KRbLaYTe₃S (Pm, monoclinic)
functional: HISS
theoretical band gap: 2.48 eV